Calculated properties

crystal  system  functional  remark  result
reaction NbCl5(NH3)(g) → NbCl4(NH3)(g) + Cl(g)  -  r2SCAN-D4//ωB97X-D3(BJ)  not checked against measurements  bond dissociation energy at 0 K 3.21 eV
hydrogenated a-SiCN containing 21 atom % H (Si46N32C26H28 supercell)  one Xe atom, lowest-energy site in one cell, centered 2.22 Å from the nearest atom of the pristine glass, shortest contact Xe–H 2.30 Å  rev-vdW-DF2 on r2SCAN+rVV10 geometries  not checked against measurements; the glass is a bond-switching model  solution energy (from the free gas, negative if bound) 1.00 eV
non-crystalline Al2O3 layer over a non-crystalline Si3N4 underlayer  model's 3 Si atoms bonded to two N and two O in the amorphous Si3N4 in a stack  PBEsol on HSE06 geometries  atoms' shifts narrowly missed their lab check; one small model of the interface; the frozen core made Si's shifts 12% too large in test molecules  mean initial-state Si 2p binding-energy shift (relative to the mean line inside the amorphous Si3N4) 0.59 eV; lowest initial-state Si 2p binding-energy shift (relative to the mean line inside the amorphous Si3N4) 0.28 eV; highest initial-state Si 2p binding-energy shift (relative to the mean line inside the amorphous Si3N4) 0.90 eV
wurtzite-structure AlN containing 8.33 at.% zinc and 4.17 at.% tantalum relative to total cations  σ = 0, Al42Zn4Ta2N48 SQS (one configuration), lowest path found for P reversal of 48 f.u., no constraint on the path  LDA  not checked against measurements  switching barrier 88.0 meV per formula unit